Simulation summary

## TaRuCoGa in F4̄3m, Co_Ga× center, 32-atom cell
MS-PBEl results
density of states N(E) averaged over approximately EF ± 0.4 eV: 0.380 states/eV per atom
spin polarization around the Fermi energy: 77.67 %
total magnetic moment per cell: 10 Bohr magnetons
largest local spin magnetic moment μ_spin: 2.067 Bohr magnetons

## CrAu₃ in I4/mmm
DFT-HSE06 results
density of states N(E) averaged over approximately EF ± 0.4 eV: 0.202 states/eV per atom
largest local spin magnetic moment μ_spin: 4.086 Bohr magnetons

## Nb₆WIr in Amm2, Sn_Nb center (site 2 of 4), 8.33% Sn
DFT-r2SCAN results
density of states N(E) averaged over approximately EF ± 0.4 eV: 0.706 states/eV per atom

## MnMoPtNi in Pmmm
DFT-r2SCAN results
remark: doubtful
density of states N(E) averaged over approximately EF ± 0.4 eV: 0.642 states/eV per atom
spin polarization around the Fermi energy: -18.07 %
largest local spin magnetic moment μ_spin: 2.870 Bohr magnetons

## Sr₅Pd₂Sn in Fmmm, Sn_Pd× center, 32-atom cell
DFT (LDA) results
density of states N(E) averaged over approximately EF ± 0.4 eV: 0.569 states/eV per atom

## La₂IrAgZn in P1̄, Zn_La× center (3-fold site), 30-atom cell
DFT-HSE06 results
density of states N(E) averaged over approximately EF ± 0.4 eV: 0.518 states/eV per atom

## Nb₂RuIr₉ in P4/mmm, Ru_Nb× center, 48-atom cell
r2SCAN+SOC results
density of states N(E) averaged over approximately EF ± 0.4 eV: 0.734 states/eV per atom

## ordered PtS₀.₂₅Se₁.₅Te₀.₂₅ in P1
r2SCAN+rVV10 results
density of states N(E) averaged over approximately EF ± 0.4 eV: 0.228 states/eV per atom

## Pt₆PdAl in P4/mmm, V_Al× center, 32-atom cell
DFT-PBEsol results
density of states N(E) averaged over approximately EF ± 0.4 eV: 1.009 states/eV per atom

## BaPt₃ in C2/m, Hf_Ba center (20-fold site), 1 in 9
DFT-HSE06 results
density of states N(E) averaged over approximately EF ± 0.4 eV: 0.453 states/eV per atom

## Au14CuGe in Amm2
DFT-PBEsol results
density of states N(E) averaged over approximately EF ± 0.4 eV: 0.323 states/eV per atom

## Zr5Pb3 in P63/mcm
DFT (LDA) results
density of states N(E) averaged over approximately EF ± 0.4 eV: 0.739 states/eV per atom

## Zr3VTe8 in R-3m
rVV10 results
density of states N(E) averaged over approximately EF ± 0.4 eV: 0.507 states/eV per atom
spin polarization around the Fermi energy: 42.05 %
largest local spin magnetic moment μ_spin: 1.670 Bohr magnetons

## Sc₃GeS₂ in P3̄m1
DFT-HSE06 results
density of states N(E) averaged over approximately EF ± 0.4 eV: 0.297 states/eV per atom

## Sc3AsTe in P21/m
HSE03 results
density of states N(E) averaged over approximately EF ± 0.4 eV: 0.612 states/eV per atom

## HfZrBi in Pnma
r2SCAN+SOC results
density of states N(E) averaged over approximately EF ± 0.4 eV: 0.709 states/eV per atom

## Zn₃Ga₃Al in R3̄, Heᵢ× center, 28-atom cell
DFT-r2SCAN results
density of states N(E) averaged over approximately EF ± 0.4 eV: 0.267 states/eV per atom

## Sn₇Ge₂Si₅ in Imm2, Al_Sn center (site 6 of 7), 1 in 14
r2SCAN+SOC results
density of states N(E) averaged over approximately EF ± 0.4 eV: 0.122 states/eV per atom

## Ti₂AlC MAX phase, Si_Ti center, 1 in 16
DFT (LDA) results
density of states N(E) averaged over approximately EF ± 0.4 eV: 0.424 states/eV per atom

## MgYAu2 in P4/mmm, neutral Y vacancy, 32-atom cell
WC results
density of states N(E) averaged over approximately EF ± 0.4 eV: 0.492 states/eV per atom

## Ti2WAl in Fm-3m, Hf substituting for Ti, 1 in 16
DFT-HSE06 results
density of states N(E) averaged over approximately EF ± 0.4 eV: 0.502 states/eV per atom

## La4PdNi in P4/mcc
SOGGA results
density of states N(E) averaged over approximately EF ± 0.4 eV: 1.156 states/eV per atom

## TaNb₂WCo₁₂ in P3m1, Hf_Nb center (site 1 of 2), 1 in 6
DFT-r2SCAN results
density of states N(E) averaged over approximately EF ± 0.4 eV: 0.854 states/eV per atom

## Zr₂Nb₂CN in P4mm, V_Zr× center (next to 1 N), 24-atom cell
DFT-r2SCAN results
density of states N(E) averaged over approximately EF ± 0.4 eV: 0.716 states/eV per atom